the reaction CH2C(O)CHC(C)O* → CC(O)CHCO* + CH2* on Co(0001) was studied in rev-vdW-DF2, where its stretched C–C distance of the dissociating bond in the transition state equals 2.04 Å, its absolute value of the transition-state imaginary frequency, frozen slab equals 347 cm⁻¹, its net Bader charge of the adsorbate at the transition state equals -1.87 e and its E$_{ZPE}$(TS) − E$_{ZPE}$(IS) equals -0.12 eV.
Within r2SCAN+rVV10, O/Ru(10-10) with 26.2 O atoms nm⁻² adsorbed on the originally clean surface (0.92 nm² slab cell) (remark: a rebuilt layer, which a real surface needn't reach; r2SCAN+rVV10's magnetism here may be an artefact) is found to have a Q$_{Bader}$ (mean, before modification) of surface Ru that ends up bonded to 1 added O of 0.05 e, an avg. Bader partial charge, surface Ru carrying 1 added O, after modification of 0.24 e, a d$_{bb}$(Ru–Ru), mean over intact back bonds, before modification, surface Ru bonded to 1 added O of 2.668 Å and a d$_{bb}$(Ru–Ru), mean over intact back bonds, after modification, surface Ru bonded to 1 added O of 2.658 Å.
Within ωB97M-V//ωB97X-D3(BJ), the gas-phase dissociation MoCp⁺ → Mo + Cp⁺ (remark: not checked against measurements) is found to have an energy change on dissociation at 0 K of 4.94 eV.
hexagonal wurtzite AlN having Mg on 6.25% of its cation sites and compensating vacancies on 2.08% of its N sites (no applied stress, one SQS realization with cell contents Al$_{45}$Mg$_{3}$N$_{47}$, uniformly poled (one domain)) was studied in PBEsol (remark: the same calculation in r2SCAN+rVV10 missed its lab check), where its piezoelectric charge coefficient (d33) equals 7.5 pm/V, its piezoelectric charge coefficient (d31) equals -2.9 pm/V, its piezoelectric charge coefficient (d15) equals -3.5 pm/V and its effective thin-film piezoelectric constant d33,f, clamped in plane, along c equals 5.51 pm/V.
Within ωB97M-V without VV10//ωB97X-D3(BJ), gaseous GaMe3(NHMe2) (name: (dimethylamine)trimethylgallium) is found to have a dipole moment of 4.30 D.
V_O in a-In-Ga-Zn-O (In:Ga:Zn = 2:1:1) (171-atom supercell, sample 7, E$_{F}$ at the CBM, referenced to ½O$_{2}$) was studied in DD-PBE0 (remark: a learned potential made the glass; not checked against measurements; corrected for the glass's own relaxation), where its formation plus migration energy for long-range diffusion, from the lowest-energy site, charge state +2 equals 3.64 eV.
Pd at the fcc Cu Σ5 (310)[001] symmetric tilt GB (areal solute density 1/0.81 nm⁻²) was studied in PBEsol (remark: the same calculation in r2SCAN missed its lab check), where its impurity segregation energy from substitutional solution in bulk copper, energetically most favourable site (negative if bound) equals -0.46 eV.
the reaction Ti(CH3)Cl3* + SiH3* → Ti(CH3)Cl2* + SiH3Cl* on Si-terminated C49-TiSi2(021) (axes a < c < b) was studied in r2SCAN+rVV10//rev-vdW-DF2 (remark: the same calculation in rev-vdW-DF2 missed its lab check; the barrier may be too low, as DFT didn't follow the whole path; DFT didn't follow the whole path), where its activation energy relative to the separately adsorbed reactants equals 1.20 eV.
monoclinic Hf$_{0.5}$Zr$_{0.5}$O$_{2}$ (P21/c) (polar-phase (001) in-plane lattice, ε$_{∥}$ = +1%, this phase in its lowest-energy epitaxial orientation, single quasirandom Hf$_{16}$Zr$_{16}$O$_{64}$ supercell) was studied in r²SCAN (remark: not checked against measurements), where its smallest pseudocubic lattice constant equals 5.101 Å, its pseudocubic lattice parameter b$_{pc}$, with a$_{pc}$ ≤ b$_{pc}$ ≤ c$_{pc}$ equals 5.255 Å and its longest pseudocubic axis equals 5.319 Å.
Within transition-state theory on r2SCAN+rVV10, the reaction [C4H7O]* + Ru(tmm)(CO)3 → [C4H7O]Ru(tmm)(CO)2* + CO (Ru(tmm)(CO)3 = tricarbonyl(trimethylenemethane)ruthenium) at a full inhibitor layer of butanal (bound by butanal → C4H7O* + ½ H2; 4.0 per nm²) on clean W(110) (1.48 nm² supercell, gas pressure 10 Pa) (remark: not checked against measurements; from a constrained structure, not a true saddle; with estimated vibrations) is found to have a log10 A (s⁻¹), reaction from the adsorbed state, 250 °C of 10.3 and a log k (base 10, k in s⁻¹) for the surface reaction from the adsorbed state at 250 °C of -17.2.
Cu on the Sc site at the Σ5 (210)[001] symmetric tilt grain boundary of L1_2 Al$_{3}$Sc (GB solute coverage = 2.68 atoms nm⁻²) was studied in PBEsol + Landauer transport (remark: the same calculation in r2SCAN missed its lab check on pure metals' clean boundaries; may not be converged), where its excess specific resistance relative to the clean boundary equals 0.74 fΩ m², its RA product equals 2.22 fΩ m², its mean electron reflection probability equals 56.2 % and its areal Landauer conductance equals 0.2535 ×10¹⁵ S/m².
Within binary-encounter-Bethe (BEB) theory on Hartree-Fock orbitals with an ωB97M-V threshold, gaseous c-C2H4O (name: ethylene oxide) (remark: not checked against measurements) is found to have a total ionisation cross section σ$_{ion}$ for 100 eV electrons of 6.54 Å², a total ionisation cross section σ$_{ion}$ for 200 eV electrons of 5.38 Å², a total ionisation cross section σ$_{ion}$ for 500 eV electrons of 3.24 Å² and a total ionisation cross section σ$_{ion}$ for 1000 eV electrons of 1.99 Å².
Within CCSD(T)//ωB97X-D3(BJ), bond scission in a free AlCl2(OH) molecule to form AlCl2 and OH (remark: not checked against measurements) is found to have a 0 K bond dissociation energy of 5.48 eV.
the aqueous reaction H3PO4 + H4O7Si4 (SMILES O[Si]12O[SiH]3O[SiH](O[SiH](O3)O1)O2) → H2O + H5O10PSi4 (SMILES O=P(O)(O)O[Si]12O[SiH]3O[SiH](O[SiH](O3)O1)O2) (undissociated species, c = 1 mol/L, pure H2O as implicit solvent only) was studied in LC-ωPBE-D3(BJ)/SMD//B3LYP-D4 (remark: checked against only a few measurements), where its free energy of reaction ΔG$_{r}$ (T = 25 °C) equals 14.8 kJ/mol.
Within r2SCAN+rVV10//rev-vdW-DF2, SiF3 adsorbed on Rh(211) (remark: the same calculation in rev-vdW-DF2 missed its lab check; the slab's lower magnetic state isn't used) is found to have a reaction energy to form it from the gases HF, SiH$_{4}$ and H$_{2}$ of -5.53 eV.
antipolar orthorhombic (Pbca) Hf0.5Zr0.5O2 with Be on 6.25% of the cation sites and compensating vacancies on 3.12% of the O sites (stress-free, one quasi-random Hf15Zr15Be2O62 cell) was studied in PBEsol (remark: not checked against measurements), where its smallest pseudocubic lattice constant equals 5.023 Å, its pseudocubic lattice parameter b$_{pc}$, with a$_{pc}$ ≤ b$_{pc}$ ≤ c$_{pc}$ equals 5.077 Å and its longest pseudocubic axis equals 5.202 Å.